DFT results

1. YCd2PO6 (R-3): SevenNet-l3i5+D3(BJ) (machine-learned potential) lowest optical phonon at the zone centre (negative if imaginary) 70.90 cm⁻¹
2. ZrCoPtZn (F-43m): PBEsol lowest optical phonon at the zone centre (negative if imaginary) 139.2 cm⁻¹
3. CaInAlTe4 (P4/nbm): PBEsol lowest optical phonon at the zone centre (negative if imaginary) 53.07 cm⁻¹
4. graphite (carbon) (P6_3/mmc), applied [11-20]–[0001] shear of +3.6%: r2SCAN+rVV10 lowest optical phonon at the zone centre (negative if imaginary) 46.50 cm⁻¹
5. AuSn2Sb (R-3m), +1% biaxial strain in the (0001) plane: PBEsol lowest optical phonon at the zone centre (negative if imaginary) 73.81 cm⁻¹
6. HfCuSn (P6_3mc), +2% axial strain in the [1-100] direction: r2SCAN lowest optical phonon at the zone centre (negative if imaginary) 92.60 cm⁻¹
7. WMo4 (R-3m): PBEsol lowest optical phonon at the zone centre (negative if imaginary) 176.9 cm⁻¹
8. L12 ZrRh3, +3.6% biaxial strain parallel to (111), zero out-of-plane strain: r2SCAN lowest optical phonon at the zone centre (negative if imaginary) 118.7 cm⁻¹